Computed values

Within optB88-vdW//r2SCAN+rVV10, the reaction OH* + MeSH → SMe* + H2O (MeSH = methanethiol) on amorphous Al2O3 with 7.2 OH/nm² (1.11 nm² cell) (remark: not checked against measurements; one patch of a glass that a learned potential made; the product isn't quite the equation's; the slab has a lower form) is found to have a reaction energy from the separated reactants to the separated products of 0.18 eV.